DFT results

## AlB23Si5 (No. 1)
diffusion Monte Carlo on cohesion (with LDA's fixed nodes, against r2SCAN+rVV10) results
correction by diffusion Monte Carlo to the cohesive energy: -0.26 eV per atom

## BaSc2Se4 (No. 10)
diffusion Monte Carlo on cohesion (with LDA's fixed nodes, against r2SCAN) results
correction by diffusion Monte Carlo to the cohesive energy: -0.01 eV per atom

## calcium magnesium silicide (No. 216)
diffusion Monte Carlo on cohesion (with LDA's fixed nodes, against r2SCAN) results
correction by diffusion Monte Carlo to the cohesive energy: -0.21 eV per atom

## Na2O (Fm-3m)
diffusion Monte Carlo on cohesion (with LDA's fixed nodes, against r2SCAN) results
correction by diffusion Monte Carlo to the cohesive energy: 0.02 eV per atom

## Al2C3CaSi (No. 62)
diffusion Monte Carlo on cohesion (with LDA's fixed nodes, against r2SCAN) results
correction by diffusion Monte Carlo to the cohesive energy: -0.10 eV per atom

## AlBO3 (P21/c)
diffusion Monte Carlo on cohesion (with LDA's fixed nodes, against r2SCAN) results
correction by diffusion Monte Carlo to the cohesive energy: -0.01 eV per atom

## B2N6Si3 (No. 167)
diffusion Monte Carlo on cohesion (with LDA's fixed nodes, against r2SCAN) results
correction by diffusion Monte Carlo to the cohesive energy: 0.00 eV per atom

## ClF4KRb2SeZr (No. 44)
diffusion Monte Carlo on cohesion (with LDA's fixed nodes, against r2SCAN) results
correction by diffusion Monte Carlo to the cohesive energy: 0.05 eV per atom

## beryllium arsenide (No. 206)
diffusion Monte Carlo on cohesion (with LDA's fixed nodes, against r2SCAN) results
correction by diffusion Monte Carlo to the cohesive energy: -0.29 eV per atom

## triberyllium diphosphide (No. 194)
diffusion Monte Carlo on cohesion (with LDA's fixed nodes, against r2SCAN) results
correction by diffusion Monte Carlo to the cohesive energy: -0.28 eV per atom

## rock-salt CaSe (Fm-3m)
diffusion Monte Carlo on cohesion (with LDA's fixed nodes, against r2SCAN) results
correction by diffusion Monte Carlo to the cohesive energy: -0.07 eV per atom

## Ca2IN (No. 166)
diffusion Monte Carlo on cohesion (with LDA's fixed nodes, against r2SCAN+rVV10) results
correction by diffusion Monte Carlo to the cohesive energy: -0.25 eV per atom

## Al2As4Ca3 (No. 12)
diffusion Monte Carlo on cohesion (with LDA's fixed nodes, against r2SCAN+rVV10) results
correction by diffusion Monte Carlo to the cohesive energy: -0.29 eV per atom

## rutile-type ZrO2 (P42/mnm)
diffusion Monte Carlo on cohesion (with LDA's fixed nodes, against r2SCAN) results
correction by diffusion Monte Carlo to the cohesive energy: 0.20 eV per atom

## Br3Cs4Si (No. 111)
diffusion Monte Carlo on cohesion (with LDA's fixed nodes, against r2SCAN) results
correction by diffusion Monte Carlo to the cohesive energy: 0.11 eV per atom

## Be13C5N2 (No. 123)
diffusion Monte Carlo on cohesion (with LDA's fixed nodes, against r2SCAN) results
correction by diffusion Monte Carlo to the cohesive energy: -0.30 eV per atom

## γ-C2S
diffusion Monte Carlo on cohesion (with LDA's fixed nodes, against r2SCAN) results
correction by diffusion Monte Carlo to the cohesive energy: -0.06 eV per atom

## BaCs3K7Sb4 (No. 160)
diffusion Monte Carlo on cohesion (with LDA's fixed nodes, against r2SCAN) results
correction by diffusion Monte Carlo to the cohesive energy: 0.00 eV per atom

## BI6K3 (No. 12)
diffusion Monte Carlo on cohesion (with LDA's fixed nodes, against r2SCAN) results
correction by diffusion Monte Carlo to the cohesive energy: 0.04 eV per atom

## Li4O5Te (No. 87)
diffusion Monte Carlo on cohesion (with LDA's fixed nodes, against r2SCAN) results
correction by diffusion Monte Carlo to the cohesive energy: -0.09 eV per atom

## C2N2Se2 (No. 19)
diffusion Monte Carlo on cohesion (with LDA's fixed nodes, against r2SCAN+rVV10) results
correction by diffusion Monte Carlo to the cohesive energy: -0.09 eV per atom

## aluminium monotelluride (No. 160)
diffusion Monte Carlo on cohesion (with LDA's fixed nodes, against r2SCAN) results
correction by diffusion Monte Carlo to the cohesive energy: 0.05 eV per atom

## N2NaSb (No. 122)
diffusion Monte Carlo on cohesion (with LDA's fixed nodes, against r2SCAN) results
correction by diffusion Monte Carlo to the cohesive energy: 0.15 eV per atom

## Be4Al4C5 (P-3m1)
diffusion Monte Carlo on cohesion (with LDA's fixed nodes, against r2SCAN) results
correction by diffusion Monte Carlo to the cohesive energy: -0.15 eV per atom

## 3C-aluminium nitride
diffusion Monte Carlo on cohesion (with LDA's fixed nodes, against r2SCAN) results
correction by diffusion Monte Carlo to the cohesive energy: -0.02 eV per atom

## C3Ca2 (No. 12)
diffusion Monte Carlo on cohesion (with LDA's fixed nodes, against r2SCAN+rVV10) results
correction by diffusion Monte Carlo to the cohesive energy: -0.33 eV per atom

## MgB2C3 (C2/c)
diffusion Monte Carlo on cohesion (with LDA's fixed nodes, against r2SCAN) results
correction by diffusion Monte Carlo to the cohesive energy: -0.10 eV per atom

## SiO2 (P3121)
diffusion Monte Carlo on cohesion (with LDA's fixed nodes, against r2SCAN+rVV10) results
correction by diffusion Monte Carlo to the cohesive energy: -0.04 eV per atom

## OSSi (No. 24)
diffusion Monte Carlo on cohesion (with LDA's fixed nodes, against r2SCAN+rVV10) results
correction by diffusion Monte Carlo to the cohesive energy: -0.12 eV per atom

## boron subarsenide (No. 64)
diffusion Monte Carlo on cohesion (with LDA's fixed nodes, against r2SCAN+rVV10) results
correction by diffusion Monte Carlo to the cohesive energy: -0.25 eV per atom

## c-boron nitride
diffusion Monte Carlo on cohesion (with LDA's fixed nodes, against r2SCAN+rVV10) results
correction by diffusion Monte Carlo to the cohesive energy: -0.11 eV per atom

## C16S2Te (No. 1)
diffusion Monte Carlo on cohesion (with LDA's fixed nodes, against r2SCAN+rVV10) results
correction by diffusion Monte Carlo to the cohesive energy: -0.10 eV per atom